DFT results

Q: What does LDA give for the (100) face of IrRhNi2 (#119) (3.6-Å-thick slab)?
A: The work function Φ is 5.2 eV.

Q: What does HSE06 give for Pb substituting for Sn in Ag2HgSnSTe3 (Cm) (1 in 4)?
A: The energy of substitution is 0.7 eV.

Q: What does HSE06 give for HfTa6Mo2 (C2/m)?
A: The calculated bandgap is 0.0 eV.

Task: estimate the MACE-MPA-0 (machine-learned potential) result for Y3NiTe (#11).
Answer: average volume per atom 26 Å³/atom